According to r2SCAN, a Zn atom (neighbours O at 1.89, 1.94, 1.96 and 2.07 Å; nearest metal In at 3.05 Å; 4.71 Å from the defect) at an O vacancy (charge +1; the missing O was bonded to 2 In and 1 Ga; nearest metals Ga at 1.8 Å, In at 2.1 Å, Zn at 3.3 Å, In at 3.5 Å and In at 3.7 Å) in a-InGaZnO4 at a low density of 4.75 g/cm³ (remark: not checked against measurements; a learned potential made the glass; the isotropic part lacks core polarization; this form is never the stable one in HSE06) has an isotropic HFCC of ⁶⁷Zn of 12.3 MHz, a smallest-magnitude principal value of the ⁶⁷Zn hyperfine tensor of 11.4 MHz, an intermediate-magnitude ⁶⁷Zn A-tensor principal component of 11.6 MHz and a ⁶⁷Zn hyperfine principal value (largest in magnitude) of 13.7 MHz.

According to HSE06 on r2SCAN geometries, a Zn atom (neighbours O at 1.93, 1.97 and 2.01 Å; nearest metal Zn at 2.93 Å; 1.97 Å from the defect) at an O vacancy (charge +1; the missing O was bonded to 2 Ga and 1 Zn; nearest metals Ga at 1.6 Å, Zn at 2.0 Å, Ga at 2.9 Å, Zn at 3.0 Å and Ga at 3.4 Å) in a-Ga-Zn-O (cation ratio Ga:Zn = 1:5) (remark: not checked against measurements; a learned potential made the glass; the isotropic part lacks core polarization; this form is never the stable one in HSE06) has an isotropic HFCC of ⁶⁷Zn of 53.6 MHz, a smallest-magnitude principal value of the ⁶⁷Zn hyperfine tensor of 47.1 MHz, an intermediate-magnitude ⁶⁷Zn A-tensor principal component of 48.4 MHz and a ⁶⁷Zn hyperfine principal value (largest in magnitude) of 65.2 MHz.